DFT results

crystal, space group, case, method, remark, result
wurtzite gallium mononitride, -, "pair made of a cadmium substitutional on gallium and a cadmium substitutional on gallium (Cd_{Ga}–Cd_{Ga}), net spin 2 μB at charge 0 and 1 μB at charge -1", DD-r2SCAN, such values missed their lab check, "vertical PL energy, conduction band electron captured by the defect at q = 0 2.68 eV; E_abs for hole photoemission to the valence band from q = 0 (vertical) 1.01 eV"
A-lanthanum sesquioxide, -, "iron substitutional on lanthanum (Fe_{La}), net spin 4 μB at charge -1 and 3 μB at charge -2", r2SCAN, it has rearranged away from the named sites; the host also self-traps holes; such energies were too low in their lab check, "vertical luminescence energy for valence-band hole capture, initial defect charge -2 1.95 eV"
anatase titanium(IV) oxide, I4₁/amd, "magnesium substitutional on titanium (Mg_{Ti}), net spin 2 μB at charge +2 and 1 μB at charge +1", r2SCAN, the same atoms are lower as another defect; one charge would lose its carrier to a band; such energies were too low in their lab check, "vertical PL energy, conduction band electron captured by the defect at q = +2 1.53 eV"
monoclinic HfO2, P21/c, "Sn on Hf's site next to Ta on Hf's site, net spin 1 μB at charge 0 and 0 μB at charge -1", DD-r2SCAN, one charge is never the lowest (negative U); the host also self-traps holes; such values missed their lab check, "vertical luminescence energy for valence-band hole capture, initial defect charge -1 3.41 eV; E_abs for hole photoemission to the valence band from q = 0 (vertical) 5.68 eV"
cubic diindium trioxide, -, "rhenium substitutional on indium (Re_{In}), on the In site with 6 O neighbours at a mean 2.19 Å, net spin 1 μB at charge +3 and 2 μB at charge +2", DD-r2SCAN, the host also self-traps holes; such values missed their lab check, "vertical luminescence energy for valence-band hole capture, initial defect charge +2 0.83 eV; E_abs for hole photoemission to the valence band from q = +3 (vertical) 2.96 eV"
beta-gallium sesquioxide, C2/m, "pair made of a nitrogen substitutional on oxygen and a vacant oxygen site (N_{O}–Va_{O}), on the O site with 4 Ga neighbours at a mean 2.01 Å and the O site with 4 Ga neighbours at a mean 2.01 Å, net spin 1 μB at charge +2 and 0 μB at charge +1, in a metastable form at charge +2", r2SCAN, such energies were too low in their lab check, "vertical PL energy, conduction band electron captured by the defect at q = +2 1.31 eV"
4H-carborundum, -, "pair made of an arsenic substitutional on silicon and hydrogen at an interstitial site (As_{Si}–Hᵢ), on the quasi-cubic site of Si, net spin 1 μB at charge +1 and 0 μB at charge 0, in a metastable form at charge 0", r2SCAN, one charge is never the lowest (negative U); such energies were too low in their lab check, "vertical PL energy, conduction band electron captured by the defect at q = +1 1.03 eV; vertical defect-to-conduction-band transition energy, initial charge 0 2.19 eV; vertical luminescence energy for valence-band hole capture, initial defect charge 0 0.42 eV; E_abs for hole photoemission to the valence band from q = +1 (vertical) 1.58 eV"
wurtzite aluminium nitride, P6₃mc, "pair made of a calcium substitutional on aluminum and a vacant aluminum site (Ca_{Al}–Va_{Al}), net spin 1 μB at charge -1 and 2 μB at charge -2, in a metastable form at charge -2", r2SCAN, the spin is unsure; a lower electronic state was found; the pair isn't bound at some charges; such energies were too low in their lab check, "vertical PL energy, conduction band electron captured by the defect at q = -1 0.14 eV; vertical defect-to-conduction-band transition energy, initial charge -2 2.55 eV; vertical luminescence energy for valence-band hole capture, initial defect charge -2 2.36 eV; E_abs for hole photoemission to the valence band from q = -1 (vertical) 4.76 eV"
alpha-Al2O3, R-3c, "Hg on Al's site, net spin 1 μB at charge +2 and 2 μB at charge +1", r2SCAN, one charge would lose its carrier to a band; such energies were too low in their lab check, "vertical PL energy, conduction band electron captured by the defect at q = +2 6.44 eV; E_abs for hole photoemission to the valence band from q = +2 (vertical) 0.71 eV"
alpha-quartz silicon(IV) oxide, P3₂21, "pair made of a carbon substitutional on oxygen and lithium at an interstitial site (C_{O}–Liᵢ), net spin 1 μB at charge +2 and 2 μB at charge +1, in a metastable form at charge +2", DD-r2SCAN, one charge is never the lowest (negative U); it has rearranged away from the named sites; the pair isn't bound at some charges; such values missed their lab check, "vertical PL energy, conduction band electron captured by the defect at q = +2 7.16 eV; vertical defect-to-conduction-band transition energy, initial charge +1 10.12 eV; vertical luminescence energy for valence-band hole capture, initial defect charge +1 0.46 eV; E_abs for hole photoemission to the valence band from q = +2 (vertical) 3.42 eV"
monoclinic zirconium(IV) oxide, P2₁/c, "gold substitutional on zirconium (Au_{Zr}), net spin 0 μB at charge -1 and 1 μB at charge -2", r2SCAN, the host also self-traps holes; such energies were too low in their lab check, "vertical luminescence energy for valence-band hole capture, initial defect charge -2 1.49 eV; E_abs for hole photoemission to the valence band from q = -1 (vertical) 3.80 eV"
cubic calcium difluoride, Fm3̄m, "oxygen substitutional on fluorine (O_{F}), net spin 1 μB at charge +2 and 0 μB at charge +1", r2SCAN, one charge would lose its carrier to a band; such energies were too low in their lab check, "vertical PL energy, conduction band electron captured by the defect at q = +2 5.80 eV; E_abs for hole photoemission to the valence band from q = +2 (vertical) 2.23 eV"
cubic gallium monoarsenide, -, "rhodium at an interstitial site (Rhᵢ), net spin 2 μB at charge +1 and 1 μB at charge 0", r2SCAN, such energies were too low in their lab check, "vertical PL energy, conduction band electron captured by the defect at q = +1 0.24 eV; vertical defect-to-conduction-band transition energy, initial charge 0 0.59 eV; vertical luminescence energy for valence-band hole capture, initial defect charge 0 0.37 eV; E_abs for hole photoemission to the valence band from q = +1 (vertical) 0.71 eV"
β-trisilicon tetranitride, -, "pair made of a carbon substitutional on nitrogen and hydrogen at an interstitial site (C_{N}–Hᵢ), on the N site with 3 Si neighbours at a mean 1.73 Å, net spin 0 μB at charge +2 and 1 μB at charge +1, in a metastable form at charge +1", HISS, one charge is never the lowest (negative U); the pair isn't bound at some charges; such values missed their lab check, "vertical PL energy, conduction band electron captured by the defect at q = +2 2.14 eV; E_abs for hole photoemission to the valence band from q = +2 (vertical) 4.49 eV"
HfZrO4, Pc, "La on Zr's site next to a vacancy of O, on the O site with 1 Hf + 2 Zr neighbours at a mean 2.11 Å, net spin 0 μB at charge +1 and 1 μB at charge 0", HISS, such values missed their lab check, "vertical PL energy, conduction band electron captured by the defect at q = +1 0.72 eV; vertical defect-to-conduction-band transition energy, initial charge 0 3.12 eV"
diamond (carbon), -, "platinum at a substitutional site (Pt_{C}), net spin 0 μB at charge 0 and 1 μB at charge -1, in a metastable form at charge -1", DD-r2SCAN, the spin is unsure; such values missed their lab check, "vertical PL energy, conduction band electron captured by the defect at q = 0 1.34 eV; vertical defect-to-conduction-band transition energy, initial charge -1 1.66 eV; vertical luminescence energy for valence-band hole capture, initial defect charge -1 3.92 eV; E_abs for hole photoemission to the valence band from q = 0 (vertical) 4.24 eV"
diamond-cubic germanium, -, "boron–vacancy pair (B_{Ge}–Va_{Ge}), net spin 1 μB at charge -2 and 0 μB at charge -3", HSE06, the pair isn't bound at some charges; less sure for a partly filled level; depends on the cell's size; such energies were too low in their lab check, "vertical PL energy, conduction band electron captured by the defect at q = -2 0.13 eV; vertical defect-to-conduction-band transition energy, initial charge -3 0.24 eV; vertical luminescence energy for valence-band hole capture, initial defect charge -3 0.55 eV; E_abs for hole photoemission to the valence band from q = -2 (vertical) 0.67 eV"
cubic yttrium sesquioxide, -, "nickel substitutional on yttrium (Ni_{Y}), on the Y site with 6 O neighbours at a mean 2.28 Å, net spin 1 μB at charge 0 and 2 μB at charge -1", r2SCAN, the host also self-traps holes; such energies were too low in their lab check, "vertical luminescence energy for valence-band hole capture, initial defect charge -1 0.16 eV; E_abs for hole photoemission to the valence band from q = 0 (vertical) 2.44 eV"
BN, F-43m, "Ni on B's site, net spin 2 μB at charge +1 and 3 μB at charge 0", DD-r2SCAN, such values missed their lab check, "vertical PL energy, conduction band electron captured by the defect at q = +1 5.94 eV; vertical defect-to-conduction-band transition energy, initial charge 0 6.63 eV; E_abs for hole photoemission to the valence band from q = +1 (vertical) 0.74 eV"
diamond cubic elemental silicon, -, "pair made of indium at a substitutional site and chromium at an interstitial site (In_{Si}–Crᵢ), net spin 4 μB at charge +1 and 5 μB at charge 0", HISS, such values missed their lab check, "vertical PL energy, conduction band electron captured by the defect at q = +1 0.88 eV; vertical defect-to-conduction-band transition energy, initial charge 0 1.08 eV; vertical luminescence energy for valence-band hole capture, initial defect charge 0 0.34 eV; E_abs for hole photoemission to the valence band from q = +1 (vertical) 0.54 eV"
rhombohedral lanthanum aluminium oxide, -, "manganese substitutional on aluminum (Mn_{Al}), net spin 3 μB at charge +1 and 4 μB at charge 0", HISS, a lower electronic state was found; such values missed their lab check, "vertical PL energy, conduction band electron captured by the defect at q = +1 1.87 eV; vertical defect-to-conduction-band transition energy, initial charge 0 4.86 eV; vertical luminescence energy for valence-band hole capture, initial defect charge 0 1.30 eV; E_abs for hole photoemission to the valence band from q = +1 (vertical) 4.29 eV"
B1 magnesium monoxide, -, "palladium substitutional on magnesium (Pd_{Mg}), net spin 2 μB at charge 0 and 1 μB at charge -1", DD-r2SCAN, such values missed their lab check, "vertical PL energy, conduction band electron captured by the defect at q = 0 1.70 eV; vertical defect-to-conduction-band transition energy, initial charge -1 4.59 eV; vertical luminescence energy for valence-band hole capture, initial defect charge -1 4.03 eV; E_abs for hole photoemission to the valence band from q = 0 (vertical) 6.93 eV"
zincblende indium monophosphide, F4̄3m, "indium antisite on the phosphorus site (In_{P}), net spin 2 μB at charge 0 and 1 μB at charge -1", HISS, such values missed their lab check, "vertical PL energy, conduction band electron captured by the defect at q = 0 0.29 eV; vertical defect-to-conduction-band transition energy, initial charge -1 0.84 eV; vertical luminescence energy for valence-band hole capture, initial defect charge -1 0.89 eV; E_abs for hole photoemission to the valence band from q = 0 (vertical) 1.44 eV"